First-principles data

Q: What does r2SCAN+rVV10 give for Y<sub>8</sub>GeTe<sub>4</sub>S<sub>3</sub> (No. 166)?
A: The reflectance at a wavelength of 450 nm is 28 %, the reflectance at a wavelength of 550 nm is 32 %, the reflectance at a wavelength of 633 nm is 40 % and the reflectance at a wavelength of 650 nm is 41 %.

Q: What does r²SCAN give for Zn<sub>5</sub>CuPd<sub>2</sub> (No. 139)?
A: The reflectance at a wavelength of 450 nm is 57 %, the reflectance at a wavelength of 550 nm is 77 %, the reflectance at a wavelength of 633 nm is 82 % and the reflectance at a wavelength of 650 nm is 81 %.

Q: What does r²SCAN give for Mg2Co5GaB2 (P4/mbm)?
A: The reflectance at a wavelength of 450 nm is 46 %, the reflectance at a wavelength of 550 nm is 47 %, the reflectance at a wavelength of 633 nm is 50 % and the reflectance at a wavelength of 650 nm is 51 %.

Q: What does r²SCAN give for AgPt<sub>8</sub>Ba<sub>3</sub> (No. 160)?
A: The reflectance at a wavelength of 450 nm is 46 %, the reflectance at a wavelength of 550 nm is 56 %, the reflectance at a wavelength of 633 nm is 57 % and the reflectance at a wavelength of 650 nm is 56 %.

Task: estimate the r²SCAN result for Fe<sub>2</sub>GdB<sub>2</sub> (No. 139).
Answer: reflectance at a wavelength of 450 nm 46 %, reflectance at a wavelength of 550 nm 44 %, reflectance at a wavelength of 633 nm 52 % and reflectance at a wavelength of 650 nm 53 %

Task: estimate the r²SCAN result for PtNi<sub>3</sub>LaB (No. 191).
Answer: reflectance at a wavelength of 450 nm 55 %, reflectance at a wavelength of 550 nm 57 %, reflectance at a wavelength of 633 nm 57 % and reflectance at a wavelength of 650 nm 55 %

Q: What does r²SCAN give for Pd<sub>4</sub>La<sub>2</sub>GeSb<sub>3</sub> (No. 115)?
A: The reflectance at a wavelength of 450 nm is 43 %, the reflectance at a wavelength of 550 nm is 48 %, the reflectance at a wavelength of 633 nm is 48 % and the reflectance at a wavelength of 650 nm is 47 %.

Task: estimate the r²SCAN result for Sc3PtSn3 (C2/m).
Answer: reflectance at a wavelength of 450 nm 46 %, reflectance at a wavelength of 550 nm 48 %, reflectance at a wavelength of 633 nm 47 % and reflectance at a wavelength of 650 nm 47 %

Q: What does r²SCAN give for ZrCuZn5 (P4/mmm)?
A: The reflectance at a wavelength of 450 nm is 44 %, the reflectance at a wavelength of 550 nm is 47 %, the reflectance at a wavelength of 633 nm is 41 % and the reflectance at a wavelength of 650 nm is 41 %.

Task: estimate the r²SCAN result for SrAg2BS4 (I-42m).
Answer: reflectance at a wavelength of 450 nm 16 %, reflectance at a wavelength of 550 nm 11 %, reflectance at a wavelength of 633 nm 11 % and reflectance at a wavelength of 650 nm 11 %

Q: What does r²SCAN give for MgLa<sub>3</sub>N<sub>3</sub> (No. 123)?
A: The reflectance at a wavelength of 450 nm is 20 %, the reflectance at a wavelength of 550 nm is 24 %, the reflectance at a wavelength of 633 nm is 26 % and the reflectance at a wavelength of 650 nm is 25 %.

Task: estimate the r²SCAN result for Y5PtGa2 (Pbam).
Answer: reflectance at a wavelength of 450 nm 46 %, reflectance at a wavelength of 550 nm 54 %, reflectance at a wavelength of 633 nm 55 % and reflectance at a wavelength of 650 nm 55 %

Q: What does r²SCAN give for ZnIr<sub>3</sub> (No. 139)?
A: The reflectance at a wavelength of 450 nm is 64 %, the reflectance at a wavelength of 550 nm is 66 %, the reflectance at a wavelength of 633 nm is 67 % and the reflectance at a wavelength of 650 nm is 67 %.

Q: What does r²SCAN give for V4Cr3Rh (P4/mmm)?
A: The reflectance at a wavelength of 450 nm is 61 %, the reflectance at a wavelength of 550 nm is 56 %, the reflectance at a wavelength of 633 nm is 56 % and the reflectance at a wavelength of 650 nm is 57 %.

Q: What does r²SCAN give for CeAcVN4 (Cmcm)?
A: The reflectance at a wavelength of 450 nm is 39 %, the reflectance at a wavelength of 550 nm is 37 %, the reflectance at a wavelength of 633 nm is 39 % and the reflectance at a wavelength of 650 nm is 39 %.

Q: What does r²SCAN give for Sr2Ni12P7 (P-6)?
A: The reflectance at a wavelength of 450 nm is 40 %, the reflectance at a wavelength of 550 nm is 51 %, the reflectance at a wavelength of 633 nm is 56 % and the reflectance at a wavelength of 650 nm is 56 %.

Task: estimate the r²SCAN result for Zn<sub>4</sub>Ag<sub>4</sub>Mg<sub>3</sub> (No. 139).
Answer: reflectance at a wavelength of 450 nm 70 %, reflectance at a wavelength of 550 nm 68 %, reflectance at a wavelength of 633 nm 67 % and reflectance at a wavelength of 650 nm 67 %

Q: What does r²SCAN give for Y3Pd7Ge2 (I4/mmm)?
A: The reflectance at a wavelength of 450 nm is 48 %, the reflectance at a wavelength of 550 nm is 57 %, the reflectance at a wavelength of 633 nm is 53 % and the reflectance at a wavelength of 650 nm is 52 %.

Task: estimate the r²SCAN result for IrCoMn<sub>4</sub>Si<sub>2</sub> (No. 115).
Answer: reflectance at a wavelength of 450 nm 50 %, reflectance at a wavelength of 550 nm 50 %, reflectance at a wavelength of 633 nm 49 % and reflectance at a wavelength of 650 nm 49 %

Q: What does r²SCAN give for La3Ag2In (P4/mmm)?
A: The reflectance at a wavelength of 450 nm is 50 %, the reflectance at a wavelength of 550 nm is 55 %, the reflectance at a wavelength of 633 nm is 55 % and the reflectance at a wavelength of 650 nm is 56 %.

Q: What does r²SCAN give for Cu<sub>10</sub>Ni<sub>2</sub>La (No. 69)?
A: The reflectance at a wavelength of 450 nm is 55 %, the reflectance at a wavelength of 550 nm is 60 %, the reflectance at a wavelength of 633 nm is 62 % and the reflectance at a wavelength of 650 nm is 63 %.

Task: estimate the r²SCAN result for MoSc<sub>2</sub> (No. 129).
Answer: reflectance at a wavelength of 450 nm 48 %, reflectance at a wavelength of 550 nm 50 %, reflectance at a wavelength of 633 nm 51 % and reflectance at a wavelength of 650 nm 52 %

Task: estimate the r2SCAN+rVV10 result for PuTe<sub>2</sub> (No. 129).
Answer: reflectance at a wavelength of 450 nm 30 %, reflectance at a wavelength of 550 nm 30 %, reflectance at a wavelength of 633 nm 41 % and reflectance at a wavelength of 650 nm 43 %

Task: estimate the r²SCAN result for SnAg<sub>5</sub>Mg<sub>2</sub> (No. 139).
Answer: reflectance at a wavelength of 450 nm 76 %, reflectance at a wavelength of 550 nm 82 %, reflectance at a wavelength of 633 nm 83 % and reflectance at a wavelength of 650 nm 83 %